Computed values

When MgCdZn2Te4 in R3m is calculated with DFT (LDA), the average volume per atom is 30 Å^3/atom.

We ran hybrid DFT (HSE06) on Ba3GeO5 in P-43m, no. 215 and found that its average volume per atom is 19 Å^3/atom.

When PtSO4 in I-4, no. 82 is calculated with DFT (r2SCAN), the average volume per atom is 12 Å^3/atom.

We ran hybrid DFT (HSE06) on ordered BeS0.2Te0.8 in R3m, no. 160 (biaxial ε∥ = -1%, (10-10) plane) and found that its average volume per atom is 20 Å^3/atom.